First-principles data

Crystal & Space group & System & Method & Remark & Room-temperature resistivity [micro-ohm cm] & measured \\
\hline
tantalum aluminum carbide (Ta$_2$AlC) & R3m & in the unit cell of V$_2$AlC & DFT-r2SCAN & - & 7.7 & unstrained Ta2AlC (P63/mmc): resistivity = 25.6 μΩ cm (ceramic) \\
NbRh2Pt & P4/mmm & - & DFT-r2SCAN & - & 17.8 & - \\
BaMgAg2Ga & Imm2 & - & DFT-PBEsol & - & 35.2 & - \\
niobium boride (Nb$_3$B$_4$) & Immm & - & DFT-r2SCAN & - & 9.8 & resistivity = 33.5 μΩ cm (300 K) \\
rubidium copper sulfide (RbCu$_4$S$_3$) & P4/mmm & - & DFT-PBEsol & - & 67.1 & - \\
Ti2TaAl3 & P-3m1 & - & DFT-r2SCAN & - & 37.8 & - \\
CoAsTe & Pmn2$_1$ & - & DFT-r2SCAN & doubtful & 31.9 & - \\
CaCuSi3 & I4mm & - & DFT-r2SCAN & - & 14.5 & - \\